Q: What does r²SCAN give for Ir-193 Mossbauer data on trigonal PdIr2O6 [P321]?
A: The mean isomer shift δ with respect to metallic iridium is -0.99 mm/s.

Task: estimate the r²SCAN result for Ir-193 Mossbauer data on orthorhombic Sc6Ir5Sn [Immm].
Answer: mean isomer shift δ with respect to metallic iridium 1.13 mm/s

Q: What does r²SCAN give for Ir-193 Mossbauer data on orthorhombic CrIr5 [Cmmm]?
A: The mean isomer shift δ with respect to metallic iridium is 0.42 mm/s.

Q: What does r²SCAN give for Ir-193 Mossbauer data on cubic AuIr5S8 [F-43m]?
A: The mean isomer shift δ with respect to metallic iridium is -0.55 mm/s.